DFT results

Crystal; Symmetry; Theory; Remark; Result; experimental value
sulvanite (Cu₃VS₄); -; r²SCAN; -; "density 3.95 g/cm³; energy above competing phases -122 meV/atom; cohesive energy 4.24 eV/atom"; density = 3.92 g/cm³ (sulvanite, calculated from unit cell, X-ray)
AgMnF₃; R3; r²SCAN; the magnetic order is undecided; "largest atomic moment 4.25 μB; magnetisation 0.43 T; lead of parallel spins over the best other order -11 meV per magnetic atom"; -